{"compound": "hexagonal Re3N", "space_group": "P-6m2, No. 187", "method": "optB88-vdW", "density of states within about 0.2 eV of the Fermi level [states/eV per atom]": 0.463, "mean Fermi velocity [10⁵ m/s]": 5.756}
{"compound": "orthorhombic CuRuLa4", "space_group": "Cmmm, No. 65", "method": "mBEEF", "density of states within about 0.2 eV of the Fermi level [states/eV per atom]": 1.147}
{"compound": "hexagonal Ta2CSb", "space_group": "P63/mmc, No. 194", "method": "HSE06", "density of states within about 0.2 eV of the Fermi level [states/eV per atom]": 0.345, "shear modulus (Hill average) [GPa]": 103.3, "Young's modulus (Hill average) [GPa]": 264.9, "elastic constant C11 [GPa]": 313.7, "elastic constant C12 [GPa]": 128.6, "elastic constant C13 [GPa]": 151.1}
{"compound": "3R-niobium disulfide", "space_group": "R3m, No. 160", "method": "HSE12s", "density of states within about 0.2 eV of the Fermi level [states/eV per atom]": 0.791, "mean Fermi velocity [10⁵ m/s]": 2.563}
{"compound": "tetragonal Ru2MoHf3", "space_group": "P4/mmm, No. 123", "method": "r2SCAN", "density of states within about 0.2 eV of the Fermi level [states/eV per atom]": 0.637}
{"compound": "V2FePd5", "space_group": "I4/mmm", "system": "on the lattice of Co2FePd5", "method": "BEEF-vdW", "density of states within about 0.2 eV of the Fermi level [states/eV per atom]": 1.139, "spin polarisation near the Fermi level [%]": -24.02, "largest spin moment on one atom [μB]": 3.218}
{"compound": "hexagonal V3Ti2CN4", "space_group": "P-6m2, No. 187", "method": "LDA", "density of states within about 0.2 eV of the Fermi level [states/eV per atom]": 0.623, "largest spin moment on one atom [μB]": 0.000}
{"compound": "tetragonal AlCa4As", "space_group": "P4/mmm, No. 123", "method": "r2SCAN", "density of states within about 0.2 eV of the Fermi level [states/eV per atom]": 0.389}
{"compound": "monoclinic GaAg6", "space_group": "C2/m, No. 12", "method": "HSE06", "density of states within about 0.2 eV of the Fermi level [states/eV per atom]": 0.231}
{"compound": "WNi2", "space_group": "Immm", "method": "HSE06", "density of states within about 0.2 eV of the Fermi level [states/eV per atom]": 0.395, "mean Fermi velocity [10⁵ m/s]": 6.241, "shear modulus (Hill average) [GPa]": 116.8, "Young's modulus (Hill average) [GPa]": 307.5, "Poisson's ratio (Hill average)": 0.316, "longitudinal speed of sound in a polycrystal [km/s]": 5.598}
{"compound": "tetragonal InAgRh2", "space_group": "P4/mmm, No. 123", "method": "PBEsol", "density of states within about 0.2 eV of the Fermi level [states/eV per atom]": 1.139, "mean Fermi velocity [10⁵ m/s]": 2.967, "shear modulus (Hill average) [GPa]": 53.06, "Young's modulus (Hill average) [GPa]": 144.7, "elastic constant C11 [GPa]": 200.3, "elastic constant C12 [GPa]": 168.0}
{"compound": "tetragonal CdZnAg2Au4", "space_group": "I4/mmm, No. 139", "system": "+2% uniaxial strain along [110]", "method": "r²SCAN+SOC", "density of states within about 0.2 eV of the Fermi level [states/eV per atom]": 0.284}